First-principles data

the aqueous-phase reaction in which peroxyacetic acid oxidizes the Ge-Ge bond of the germanium model cluster GeH2(OH)-GeH3 (3 further explicit waters, etchant at 1 mol/L, multistep oxidation) was studied in ωB97M-V/C-PCM//B3LYP-D4 (remark: this method missed its lab check; probably too high, as this functional overestimates saddles with a long O-O bond), where its ΔG(TS2) vs. separated reactants (Ge–O forming, Ge–Ge and O–O breaking, 4 H transfers, 25 °C) equals 115.0 kJ/mol.
Within LC-ωPBE-D3(BJ)/SMD//B3LYP-D4, the aqueous cleavage of the Ge-Ge bond of Ge(GeH3)2(OH)-GeH3 (a cluster model of germanium) by water (3 further explicit waters, in pure water, direct path with no adduct) (remark: this method missed its lab check; in ωB97M-V/SMD it lies below a neighboring minimum, so is no barrier from that side) is found to have a Gibbs free energy of the second transition state (H transfer) relative to the separated reactants at 25 °C of 131.3 kJ/mol.